Computed values

- Sn7Ge5Si2 (Cm, no. 8): PET-MAD-S 1.6 (machine-learned potential) softest optical mode frequency at q = 0 (negative if unstable) 39.55 cm-1